Simulation summary

Within r2SCAN+rVV10, a cluster of 6 Co atoms on the bare NiAl(110) surface (lowest form found, unreacted with the surface) (remark: this method missed its lab check) is found to have a binding energy per atom against isolated adatoms (positive if bound) of 0.29 eV, an energy to detach one atom as an isolated adatom of 0.53 eV, a binding energy per atom against free atoms (positive if bound) of 3.94 eV, an energy to split into adsorbed clusters of 4 and 2 atoms of 0.88 eV and an energy to split into adsorbed clusters of 3 and 3 atoms of 1.13 eV. Within HSE06, BaSn (space group Cmcm) (r2SCAN structure, axes c < a < b) is found to have a ballistic conductance per area (across the (001) plane) of 0.114 ×10¹⁵ S/m², a ballistic conductance per area (across the (100) plane) of 0.0829 ×10¹⁵ S/m², a ballistic conductance per area (across the (010) plane) of 0.0402 ×10¹⁵ S/m², a ballistic conductance per area (across the (110) plane) of 0.0797 ×10¹⁵ S/m², a ballistic conductance per area (across the (101) plane) of 0.104 ×10¹⁵ S/m² and a ballistic conductance per area (across the (011) plane) of 0.108 ×10¹⁵ S/m². Si–Si bond scission by HF2⁻ in water for the silicon model cluster SiH2(SiH3)–SiH3 (3 further explicit waters, etchant at 1 mol/L, an alternative to the lowest path found, associative path) was studied in ωB97M-V/SMD//B3LYP-D4 (remark: this method missed its lab check), where its Gibbs energy barrier at 25 °C (largest rise from the reactants or any minimum reached first) equals 109.6 kJ/mol. Within rev-vdW-DF2, Al(CH3)2BrCl* → Al(CH3)2Br* + Cl* on the Al-terminated Al3Ti(110) surface (remark: this method puts whole depositions too far uphill; an adsorbate has partly split) is found to have a reaction energy (each species adsorbed separately) of 0.05 eV. Within ωB97M-V//ωB97X-D3(BJ), the ion-pair channel e⁻ + Si2H5(NiPr2)(g) → NiPr2⁺(g, rearranged) + Si2H5⁻(g) + e⁻ (parent molecule: (diisopropylamino)disilane) (remark: not checked against measurements) is found to have a thermochemical threshold energy at 0 K of 6.88 eV. Within a mean-field microkinetic model on RPBE//rev-vdW-DF2 (worse than guessing on published processes), thermal atomic layer deposition of Rh on Rh(111) from RhCl3 and Al(CH3)3, with RhCl3 dosed first (doses: 10 Pa for 2 s then 100 Pa for 10 s, with 5 s purges) (remark: this model missed its lab check; no growth of Rh, with solid C favoured; that may be false, as this functional puts deposition too far uphill; not yet steady) is found to have a net Rh growth per cycle (100 °C) of 0.0098 atoms/nm² and a net Rh growth per cycle (200 °C) of 0.015 atoms/nm². An H atom (neighbours Zn at 1.72 Å (which has 3 O), Zn at 1.79 Å (3 O); nearest O at 2.58 and 2.65 Å) with the most spin in its sphere at interstitial H (charge 0; as H on metal; nearest metals Zn at 1.7 Å, Zn at 1.8 Å, Ga at 2.9 Å, In at 3.0 Å and Zn at 3.1 Å) in amorphous mixed oxide of indium, gallium and zinc in the atomic proportions 5:1:6 was studied in r²SCAN (remark: a learned potential made the glass; the structure isn't a minimum in HSE06; this form is never the stable one in HSE06), where its net s spin on the atom (in its PAW sphere) equals 0.121 electrons. the gas-phase reaction SiH3Cl + NH3 → SiH2Cl(NH2) + H2 was studied in transition-state theory on PBE0-D3(BJ) (remark: not checked against measurements; the barrier from the reactants' complex may be much higher), where its log10 of the rate per molecule in s⁻¹ under 100 Pa of the co-reactant (200 °C) equals -10.7, its log10 of the rate per molecule in s⁻¹ under 100 Pa of the co-reactant (300 °C) equals -8.3 and its log10 of the rate per molecule in s⁻¹ under 100 Pa of the co-reactant (400 °C) equals -6.6. Within rev-vdW-DF2//r2SCAN+rVV10, the reaction NH3(g) → NH2* + H* (dissociative adsorption) at the two atoms of one dimer (bare Si and bare Si) on otherwise H-saturated Si(001)(2×1) (2.36 nm² cell) (remark: not checked against measurements) is found to have an adsorption energy before reaction (negative if bound) of -1.28 eV and a reaction energy (from the separated reactants to the product) of -2.20 eV. Within r2SCAN+rVV10//rev-vdW-DF2, Ta(NH)Br2(ads) → TaBr2(ads) + NH(ads) on ε-TaN(10-11) (N termination) (remark: this method puts whole depositions too far uphill) is found to have a reaction energy (each species adsorbed separately) of 0.59 eV. a short-circuited CoSi2(110)/Hf0.5Zr0.5O2(001)/CoSi2(110) capacitor with a ferroelectric Pca2_1 film (8 cation planes thick, ordered alloy, fluorite-type CoSi2 strained to fit the film, abrupt single-domain model, polarization counted from cubic fluorite, planes counted from the interface that the polarization points away from) was studied in r2SCAN+rVV10 (remark: not checked against measurements), where its mean cation Bader charge in cation plane 1 equals 2.50 e, its mean cation Bader charge in cation plane 2 equals 2.67 e, its mean cation Bader charge in cation plane 3 equals 2.67 e, its mean cation Bader charge in cation plane 4 equals 2.67 e, its mean cation Bader charge in cation plane 5 equals 2.67 e and its mean cation Bader charge in cation plane 6 equals 2.67 e. A surface Si atom (bonded to 4 O, and to O of the adsorbate; 1.5 Å below the adsorbate-free surface's top heavy atom) beside intact adsorbed iPrOH on dried amorphous SiO2, with strained, exposed Si and 1.4 free OH per nm² (coverage 0.69 per nm²) was studied in r2SCAN ΔSCF on r2SCAN+rVV10 geometries (remark: its lab check passed, but had no case like this; one small patch, and a learned potential made the glass; the surface is metastable, as it has a lower form; at best metastable, as a reacted form is lower), where its core-level Si 2p3/2 binding energy (from the vacuum level of the adsorbate-free surface, calibrated to one measured line) equals 109.57 eV, its core-level Si 2p3/2 binding-energy shift (relative to the substrate's own line) equals 0.76 eV, its initial-state part of the Si 2p3/2 shift (relative to the substrate's own line) equals 0.94 eV and its final-state (screening) part of the Si 2p3/2 shift (relative to the substrate's own line) equals -0.18 eV. The reaction MoO2Br2 → MoO2Br* + Br* on hydroxylated monoclinic ZrO2 (-111) surface with a bridging OH density of 4.5 nm⁻² (1.33 nm² cell, gas at 10 Pa) was studied in transition-state theory on ωB97M-V//r2SCAN+rVV10 (remark: r2SCAN+rVV10 missed its lab check on sticking probabilities; an approximate top, which may be no true saddle; an unconfirmed saddle; includes a rearrangement of the surface; the adsorbed molecule has a nearly broken bond; the product can fall back, so it assumes a further step that takes 1 s; with estimated vibrations), where its log10 of the net rate per site in s⁻¹, ignoring competing reactions (150 °C) equals -1.2, its log10 of the net rate per site in s⁻¹, ignoring competing reactions (250 °C) equals -1.1, its log10 of the net rate per site in s⁻¹, ignoring competing reactions (350 °C) equals -0.9 and its log10 of the net rate per site in s⁻¹, ignoring competing reactions (450 °C) equals -0.9. Within HSE06-D3(BJ), the band of the antisymmetric N-H stretch of weakly hydrogen-bonded NH2 bonded to Al (3 modes per cell) at the reacting site after the step N-H* + HfCl4 → N-HfCl3* + HCl on AlN(10-10) with 1 ML NH2 atop surface Al and 1 ML H atop surface N (one per site) (0.9 nm² cell) (remark: the product may have lower forms) is found to have a harmonic wavenumber (intensity-weighted mean) of 3604 cm-1. an M-phase (P21/c) Hf0.5Zr0.5O2 (111) film with 8 layers of metal ions and vacuum on both sides (Hf and Zr in alternate planes, in-plane lattice relaxed, with areas as cut, bare) was studied in PBEsol on r2SCAN+rVV10 geometries (remark: not checked against measurements), where its surface energy (mean of both faces) equals 1.3 J/m2, its energy relative to the bulk monoclinic (P21/c) phase equals 248.1 meV per cation and its magnitude of the difference between its faces' vacuum levels equals 0.02 eV. Within r2SCAN+rVV10, Hf(NEtMe)4 adsorbed on bare β-Ga2O3(010) (coverage 0.49 per nm², intact) (remark: not checked against measurements; partly dissociated, with a bond stretched by over 18%; the surface is metastable, as it has a lower form; a bond of the surface opens) is found to have an adsorption energy (negative if bound) of -5.28 eV.